{"compound": "GaBSb2", "space_group": "P3m1, No. 156", "system": "Zn dopant on a B site (site 1 of 2), 1 out of 18", "method": "r2SCAN", "density of electronic states g(E) within roughly 0.4 eV on either side of the Fermi level [states/eV per atom]": 0.065}
{"compound": "ordered Ge0.5Si0.5S2", "space_group": "I-4, No. 82", "system": "B dopant on a Ge site, 1 out of 5", "method": "PBE", "a [angstrom]": 5.621, "cell parameter along the c axis [angstrom]": 8.882, "mean distance between the dopant and its 4 nearest neighbours [angstrom]": 1.941, "lattice volume change on a per-atom basis [%]": -3.836}
{"compound": "ordered GaTe0.5Se0.5", "space_group": "R3m, No. 160", "system": "sheet, 3 monolayers", "method": "MACE-MPA-0+D3(BJ) (machine-learned potential)", "cleavage energy Ecl [J m⁻²]": 0.37}
{"compound": "ordered In0.5Ga0.25Al0.25N", "space_group": "I-4, No. 82", "system": "neutral N self-interstitial, 32-site supercell", "method": "r2SCAN", "total spin magnetic moment of the cell [Bohr magnetons]": 1.074, "largest single-site spin moment (m_max) [Bohr magnetons]": 0.256}
{"compound": "lithium metagermanate (110)", "space_group": "Cmc2_1, No. 36", "system": "4.8 Å thick film", "method": "RPBE", "electron affinity (EA) [eV]": 2.03}
{"compound": "cesium hexafluoroantimonate (11-20)", "space_group": "R-3, No. 148", "system": "4.1 Å thick film", "method": "PBE", "mean nearest-neighbor separation [angstrom]": 2.060, "film thickness (nucleus to nucleus) [angstrom]": 2.682, "minimum atomic pair distance r_min [angstrom]": 1.920}
{"compound": "HfSSe", "space_group": "P3m1", "method": "PBE", "calculated band-gap energy [eV]": 0.49}
{"compound": "Ga", "space_group": "Cmce", "system": "(010) surface, 7.6 Å film", "method": "PBEsol", "mean nearest-neighbor separation [angstrom]": 2.628, "film thickness (nucleus to nucleus) [angstrom]": 5.441, "minimum atomic pair distance r_min [angstrom]": 2.569}
{"compound": "Mo3SSe3Te2", "system": "neutral missing Se atom (site 2 of 3) in a sheet, relative to the pure elements, supercell of 27 atoms", "method": "PBE", "remark": "doubtful: it includes the strain energy of another functional's geometry", "defect formation energy [eV]": 2.48}
{"compound": "TaNbS2Se2", "space_group": "P-6m2", "system": "neutral Nb vacancy, 24-atom cell, from the pure elements", "method": "PET-MAD-S 1.6 (machine-learned potential)", "remark": "doubtful: it includes the strain energy of another functional's geometry", "defect formation energy [eV]": 5.97}
{"compound": "wurtzite aluminum arsenide", "system": "Sn dopant on an As site, 1 out of 18", "method": "HSEsol", "calculated largest Eg near the Fermi energy [eV]": 1.380, "calculated HOMO-LUMO gap [eV]": 0.160, "largest single-site spin moment (m_max) [Bohr magnetons]": 0.291, "measured": "undoped AlAs (F-43m): band gap 2.15 eV (300 K)"}
{"compound": "Co3Ni3P2As4", "space_group": "Cm, No. 8", "system": "neutral Ni-on-As antisite (site 3 of 4), relative to the pure elements, supercell of 24 atoms", "method": "MACE-MPA-0 (machine-learned potential)", "defect formation energy [eV]": 1.27}
{"compound": "Li4CaCdGe2", "space_group": "R-3m, No. 166", "system": "Sc dopant on a Ca site, 1 out of 4", "method": "MACE-MPA-0 (machine-learned potential)", "ΔE_sub [eV]": 0.19}
{"compound": "cadmium chloride", "space_group": "P-4m2, No. 115", "system": "sheet, 3 monolayers", "method": "LDA", "ionization energy [eV]": 7.59}
{"compound": "β-cristobalite silica (110)", "space_group": "I-42d, No. 122", "system": "12.5 Å thick film", "method": "r2SCAN", "ionization energy [eV]": 8.53, "measured": "SiO2 (amorphous): ionisation energy 9.4 eV"}
{"compound": "YScIn2N4", "space_group": "C2/m, No. 12", "method": "PET-OMAD-S (machine-learned potential)", "remark": "without LO-TO splitting", "top zone-centre optical mode [cm-1]": 575}